{"compound": "Co2NiCuAl4", "space_group": "No. 25", "system": "manganese at the cobalt position (Mn_{Co}) (site 2 of 2), on 1 of 8 sublattice sites", "method": "optB88-vdW", "DOS within ~0.4 eV of EF [states/eV per atom]": 0.467}